Simulation summary

a single Rh adatom at a close-packed step of Cu(100) by transition-state theory on PBEsol with r2SCAN+rVV10's prefactor (remark: the same calculation in r2SCAN+rVV10 missed its lab check on barriers; the adatom is metastable, as it's lower once it enters or rearranges the surface) → rate per path of descending the step by a hop (25 °C) 2.2e-16 s⁻¹, rate per path of descending the step by a hop (100 °C) 1.1e-10 s⁻¹, rate per path of descending the step by a hop (250 °C) 0.00034 s⁻¹, rate per path of descending the step by a hop (400 °C) 1.3 s⁻¹
amorphous In-Ga-Zn oxide (In:Ga:Zn = 1:4:1), O atom (bonded to 1 In and 2 Ga; 3.24 Å from the defect) at an O vacancy (charge 0; the missing O was bonded to 1 In and 2 Ga; nearest metals Ga at 1.3 Å, Ga at 1.7 Å, In at 2.5 Å, Ga at 3.1 Å and Ga at 3.4 Å) by r²SCAN (remark: such values missed their lab check; a learned potential made the glass) → quadrupole coupling C_Q of ¹⁷O 4.78 MHz, field-gradient asymmetry η 0.56
Y3Ni6Ga2 (space group Im-3m), r2SCAN structure by r2SCAN + spin-orbit coupling + Boltzmann transport with a constant mean free path (remark: the same calculation in r2SCAN missed its lab check) → ordinary weak-field Hall coefficient at 295 K (negative if electron-like) -0.460 ×10⁻¹⁰ m³/C
HfO2 (space group P42/nmc), interstitial Fe by r2SCAN with HSE06 band edges (remark: a lower state may be missing; less sure for a partly filled d or f shell; the host's gap may be too narrow) → transition level above valence band (+1/0) 4.99 eV, transition level below conduction band (+1/0) 1.38 eV
α-cristobalite SiO2(101) with 4.9 single silanols per nm², reaction O-SiH(NMe2)2* + H2O → O-SiH(NMe2)(OH)* + HNMe2 (co-reactant's ligand exchange; following O-H* + SiH(NMe2)3 → O-SiH(NMe2)2* + HNMe2; the grafted Si is bonded to one O of the surface), 1.63 nm² cell by r2SCAN+rVV10 (remark: this method missed its lab check on barriers; a higher saddle may lie on the way) → activation barrier (from the adsorbed state) 0.84 eV, transition-state energy (relative to the separated reactants) 0.04 eV
SiH4 on Si-terminated tetragonal MoSi2(112) with 7.3 preadsorbed O atoms per nm², periodic surface cell of 1.24 square nanometres by optB88-vdW//rev-vdW-DF2 (remark: the same calculation in rev-vdW-DF2 missed its lab check on clean surfaces; the surface itself rearranges; the layer rearranges into a lower form than its reference; the layer has a lower arrangement that the search missed; may include a further rebuilding of the surface) → adsorption energy (negative if bound) -0.35 eV, change in adsorption energy from the clean surface (positive if weaker) -0.07 eV
single Ni atom on free-standing monolayer 1H-WSe2 with one Se of the top layer substituted by O by HSE06+rVV10 on r2SCAN+rVV10 geometries (remark: the same calculation in r2SCAN+rVV10 missed its lab check) → energy relative to the free atom (at the transition state for passing through) 0.65 eV, energy relative to an adatom on the pristine sheet (at the transition state for passing through) 2.43 eV
the reaction SiClCH3* → CH3* + SiCl* on Si-terminated CoSi2(111) by harmonic transition-state theory on rev-vdW-DF2 (remark: this method missed its lab check on barriers) → log10 of the forward rate constant in s⁻¹ (200 °C) -1.4, log10 of the forward rate constant in s⁻¹ (300 °C) 1.0, log10 of the forward rate constant in s⁻¹ (400 °C) 2.8, log10 of the backward rate constant in s⁻¹ (300 °C, per site at unit coverages) 2.5
gas-phase conversion of Ga(CH3)3 to Ga(SiH3)(CH3)2 via silylation by Si2H6 with release of SiH3CH3 by ωB97M-V//ωB97X-D3(BJ) (remark: not checked against measurements) → reaction enthalpy at 298 K -23.7 kJ/mol, Gibbs energy of reaction at 100 °C and 1 bar -28.4 kJ/mol, Gibbs energy of reaction at 200 °C and 1 bar -29.5 kJ/mol, Gibbs energy of reaction at 300 °C and 1 bar -30.5 kJ/mol, Gibbs energy of reaction at 400 °C and 1 bar -31.4 kJ/mol
defect pyrochlore PbHfO3, zero applied stress by LDA (remark: not checked against measurements; the defect-pyrochlore cell's phonons weren't tested) → energy relative to the perovskite phase 665.3 meV per formula unit
interstitial H2 molecule in InGaZnO4 (amorphous, low density, 5.24 g/cm³), averaged over sites bordering voids, Fermi level at the bottom of the conduction band, H2 gas as reference by r²SCAN (remark: a learned potential made the glass; not checked against measurements) → formation energy (charge 0, where H2 stays whole) -0.10 eV
AlN (space group P63mc), ordered alloy with Ge on 1 of 8 Al sites, wurtzite structure, neutral Al7GeN8 cell of symmetry P3m1, in shear on (10-10) along [-12-10], other stresses relaxed by r²SCAN (remark: run without spin, though a magnetic state lies lower at the highest stress) → strain energy (at 17.5% shear strain) 88.7 meV/atom, strain energy (at 21% shear strain) 126.6 meV/atom, strain energy (at 24.5% shear strain) 167.7 meV/atom, strain energy (at 28% shear strain) 209.5 meV/atom
electron-induced loss of a singly charged hydrogen cation from gas-phase SeH(SH) leaving neutral Se(SH) and 2 free electrons by r2SCAN-D4//ωB97X-D3(BJ) (remark: not checked against measurements) → thermochemical threshold energy at 0 K 16.34 eV
anatase TiO2, (101) film at 0% biaxial strain, space group I41/amd, the ideal anatase cell's axes by r2SCAN+rVV10 (remark: this method missed its lab check; r2SCAN+rVV10 missed a lab check of how strain shifts anatase's soft mode) → soft-mode frequency along a 240 cm-1, soft-mode frequency along b 240 cm-1, soft-mode frequency along c 340 cm-1, soft-mode share of the ionic permittivity along a 0.82, soft-mode share of the ionic permittivity along b 0.82, soft-mode share of the ionic permittivity along c 1
gaseous In(nPr)3 by PBE0-D3(BJ) → In-C distance (centre to ligand) 2.183 Å, intrinsic atomic orbital charge on the central In 0.89 e, Bader charge on the central In 1.19 e
NH2- and NH-covered beta-phase Si3N4(0001) (6.0 and 6.0 per nm², respectively), Cl atom (in ClHSi; bonded to Si; accepting 2 H bonds from N) of the adsorbed product of the step N-H* + N-SiHCl2* → (N)2SiHCl* + HCl (earlier: SiHCl3 binds at N-H and loses Cl as HCl), 0.67 nm⁻² coverage by r2SCAN ΔSCF on r2SCAN+rVV10 geometries (remark: not checked against measurements; the product may have lower forms) → core-level Cl 2p3/2 binding-energy shift (relative to Cl bonded to Si in gaseous SiHCl3) -3.14 eV, initial-state part of the Cl 2p3/2 shift (relative to Cl bonded to Si in gaseous SiHCl3) -1.88 eV, final-state (screening) part of the Cl 2p3/2 shift (relative to Cl bonded to Si in gaseous SiHCl3) -1.26 eV